Calculated properties

Q: What does DFT-LDA give for tetragonal (P42/nmc) Hf0.5Zr0.5O2 with Sc on 3.12% of the cation sites and Ta on 3.12% of the cation sites (stress-free, one quasi-random Hf15Zr15ScTaO64 cell) (remark: not checked against measurements)?
A: The shortest edge of the pseudocubic cell is 5.012 Å, the middle edge of the pseudocubic cell is 5.013 Å and the longest edge of the pseudocubic cell is 5.106 Å.

Task: estimate the B2GP-PLYP-D3(BJ)//ωB97X-D3(BJ) result for gas-phase dissociative attachment (e + TiF(NH₃) → NH₃ + TiF⁻) (remark: not checked against measurements; a ground state's spin is unsure).
Answer: thermochemical threshold energy at 0 K 0.03 eV

Task: estimate the optB88-vdW//rev-vdW-DF2 result for N(CH₃)₂-covered Si-terminated tetragonal WSi₂(112) (simulation cell of 1.24 nm² in the surface plane) (remark: not checked against measurements; the surface itself rearranges; a forced packing, past saturation).
Answer: mean formation energy per adsorbate (7.2 per nm², against CH4(g), NH3(g) and H2(g)) 1.79 eV

Q: What does HSE06 ΔSCF on r²SCAN geometries give for a Mg(Si)-Mg(Si) pair in α-quartz silica in P3₂21, #154 (charge -2, atom: O with 1 O at 1.50 Å and 2 Mg at 1.99 to 2.03 Å, 1.7 Å from the defect) (remark: such values missed their lab check)?
A: The core-level O 1s binding-energy shift (relative to the perfect crystal) is -1.59 eV.

Task: estimate the r²SCAN molecular dynamics result for the recoil ejection of O from the surface of fluorinated monoclinic HfO2(001), with 7.6 bridging F per nm² (kick along the outward normal to the O atom, which has 2 O-Hf bonds to the surface and lies 0.21 Å below the highest atom, 1.06 nm² cell at 0 K, one trajectory after a recoil of 10.74 eV).
Answer: gain in potential energy (at 65.53 fs) 9.64 eV

Q: What does TASK on r²SCAN geometries give for Ga-site-doped InGaZnO₄ (R3m, Si/(Si + Ga) = 6.25 at.%, N_Si = 7.7×10²⁰ cm⁻³) (crystalline, Ga and Zn in distinct layers, ordered neutral dopants, lattice constants fixed at pristine r2SCAN values, SOC neglected) (remark: the same calculation in HSE06 missed its lab check)?
A: The calculated change in the band gap on doping (between the host-like band edges) is -0.023 eV.

Q: What does ωB97M-V//PBE0-D3(BJ) give for the gas-phase reaction TeCl(OtBu) → TeCl + OtBu (remark: not checked against measurements; spin-orbit coupling is treated only roughly)?
A: The bond dissociation enthalpy at 298 K is 220.9 kJ/mol, the Gibbs energy of reaction at 298 K and 1 bar is 172 kJ/mol, the Gibbs energy of reaction at 500 K and 1 bar is 138 kJ/mol and the Gibbs energy of reaction at 700 K and 1 bar is 103 kJ/mol.

Q: What does RPBE//r²SCAN+rVV10 give for the reaction Co* + 2 Cl* + 2 CH4(g) → Co vacancy + Co(CH3)2(g) + 2 HCl(g) at a top Co atom (originally bonded to 5 Cl) on CoCl2(10-14) (1.49 nm² cell) (remark: r2SCAN+rVV10 missed its lab check on which materials etch)?
A: The overall reaction energy per atom removed is 4.70 eV.

Task: estimate the HSE06-D3(BJ)//r²SCAN+rVV10 result for the etch step *Al + *OH + HF(g) + HF(g) → *Al-F + HF(g) + H2O(g) (HF turning OH into H2O, with a second HF as the proton's relay) on amorphous Al₂O₃ with an OH coverage of 7.2 nm⁻² (lateral cell area of 1.11 nm²) (remark: not checked against measurements; one patch of a glass that a learned potential made; other bonds change too; the surface is metastable, as it has a lower form).
Answer: co-adsorption energy of both molecules before reaction (negative if bound) -1.61 eV

Q: What does PBEsol on rescaled r²SCAN geometries give for an isolated [100] nanowire with a diameter of 1.68 nm, made of iridium in Fm3̄m, #225 (60 atoms in one repeat length) (remark: this method missed its lab check on elements' work functions)?
A: The work function is 5.30 eV.

Q: What does DFT (PBEsol) give for the magnesium iron aluminum silicide Mg₃FeAl₉Si₅ in P6̄2m, #189 (structure optimized with r2SCAN)?
A: The mean Fermi velocity is 5.40 ×10⁵ m/s.

Q: What does RPBE//rev-vdW-DF2 give for Ni(CH₂CHCH₂) on Al/Ni-terminated NiAl(110) (remark: the same calculation in rev-vdW-DF2 missed its lab check)?
A: The formation energy (against Ni(s), CH4(g) and H2(g)) is 3.72 eV.

Task: estimate the RPBE result for an O atom in an interstitial site of the asymmetric 64° (8 9̄ 1 12)/(3 2 5̄ 1̄8) GB in hcp Ru (MLFF-screened site, rank 116 out of 159 counting from the most stable, areal solute concentration 0.8 atoms/nm²) (remark: not checked against measurements).
Answer: segregation energy from its most stable site in bulk Ru (negative if bound) -0.51 eV

Q: What does scalar-relativistic r²SCAN give for a pair of neutral In and Hg atoms in vacuum (interaction energy as a fraction of the bare internuclear repulsion, lowest state identified) (remark: not checked against measurements)?
A: The screening function (1.5 Å apart) is 0.00107, the screening function (1.6 Å apart) is 0.000742, the screening function (1.8 Å apart) is 0.000351, the screening function (2 Å apart) is 0.000156, the screening function (2.2 Å apart) is 6.02e-05 and the screening function (2.4 Å apart) is 1.39e-05.

Task: estimate the rev-vdW-DF2 result for the reaction RhCp(CO)2* → Rh(CO)2* + (Cp)* on Si-terminated MnP-type RhSi(011) (axes b < a < c) (remark: this method missed its lab check; the saddle is mainly another motion than the bond's breaking).
Answer: activation barrier from the adsorbed reactant 0.34 eV and energy of the transition state relative to the gas-phase reactant -1.63 eV

Task: estimate the rev-vdW-DF2 result for the Al(C₂H₅)₃* → Al(C₂H₅)₂* + C₂H₅* reaction on aluminum-terminated γ-TiAl(110) (remark: it probably has a faster way to split; a reactant or product has no intact minimum).
Answer: Al-C distance in the transition state (breaking bond) 2.30 Å, magnitude of the transition state's imaginary frequency (rigid slab) 85 cm-1, net Bader charge on the adsorbate in the transition state -0.94 e and zero-point correction to the forward barrier -0.02 eV